Simulation summary

| formula | space group | system | theory | remark | heat of formation [eV/atom] | measured |
|---|---|---|---|---|---|---|
| NbPt2SSe5 | P3m1 | - | vdW-DF-cx | doubtful: it includes the strain energy of another functional's geometry | -0.53 | - |
| RbNaMnH6 | F-43m | - | MACE-MPA-0 (machine-learned potential) | - | -0.11 | - |
| Pt5Ga3 | Pbam | - | BEEF-vdW | - | -0.54 | - |
| LaIrRhPt3 | Imma | - | vdW-DF-cx | doubtful: it includes the strain energy of another functional's geometry | -0.57 | - |
| ScZrCoSi2 | C2/m | - | AM05 | doubtful: it includes the strain energy of another functional's geometry | -0.98 | - |
| LaZrNO2 | Pmma | - | r2SCAN | - | -2.98 | - |
| Nb6NiAu | Pm-3 | - | HSE06 | - | -0.05 | - |
| Zr4HfAlN6 | C2/m | - | r2SCAN | - | -1.49 | - |
| Ta4ZrC4 | I4/m | - | r2SCAN | doubtful | -0.79 | - |
| Mn3Co4Al | Cmcm | - | PET-OMat-S (machine-learned potential) | - | -0.21 | - |
| Hf3AlAs | Cmcm | - | HSE06 | - | -0.52 | - |
| ScPd2Sb | P63/mmc | - | r2SCAN | - | -0.84 | - |
| Mn2CuAl5 | Amm2 | - | AM05 | doubtful: it includes the strain energy of another functional's geometry | -0.17 | - |
| Co4Al3Ge | Pmmm | - | PBEsol | - | -0.52 | - |
| Ba2GeO2S2 | P21/m | - | SOGGA | doubtful: it includes the strain energy of another functional's geometry | -2.02 | - |
| CsGaCl3 | Fm-3m | - | SevenNet-0 (machine-learned potential) | - | -1.51 | - |
| Ti2Nb2IrCu | P4/mmm | - | AM05 | doubtful: it includes the strain energy of another functional's geometry | -0.23 | - |
| Zn2CdSe3 | Cmc21 | - | PBEsol | - | -0.63 | - |
| ordered CaGa3Si0.5Ge0.5 | Amm2 | - | PET-OMat-S (machine-learned potential) | - | -0.28 | - |
| Nb2SnSSe5 | P3m1 | - | LDA | doubtful: it includes the strain energy of another functional's geometry | -0.68 | - |
| UPdAs2 | P4/nmm | - | optB88-vdW | doubtful: it includes the strain energy of another functional's geometry | -0.62 | - |
| Sr2InBi5 | I4/mmm | input structure in space group I4/mmm | PET-MAD-S 1.6 (machine-learned potential) | - | -0.50 | - |
| CSi5 | C222 | - | MACE-MPA-0 (machine-learned potential) | - | 0.18 | - |
| Pt3FeNi4 | Pmm2 | - | PBEsol | - | -0.06 | - |
| V3Ni4 | I4/mmm | - | MACE-MPA-0 (machine-learned potential) | - | -0.15 | - |
| MoFe3B4 | Cm | - | r2SCAN | - | -0.26 | - |
| ordered Mg0.625Hg0.375 | Cmmm | - | r2SCAN | - | -0.21 | Mg5Hg3 (P63/mcm): formation enthalpy = -217 kJ/mol (298 K, Knudsen effusion mass spectrometry) |
| ordered Cd0.2Hg0.8Se0.3S0.1Te0.6 | Pm | - | PBEsol | - | -0.19 | - |
| Sc6ZnS2 | P-62m | P-62m order with 67% unlike pairs | PBEsol | - | -0.86 | - |
| Sc5Pt4Si | P4/mmm | - | MS-B86bl | - | -1.08 | - |
| Rb2CuAuC4 | P4/mmm | - | BEEF-vdW | - | 0.08 | - |
| MnFeGe | Pmmn | - | optB88-vdW | doubtful: it includes the strain energy of another functional's geometry | -0.02 | - |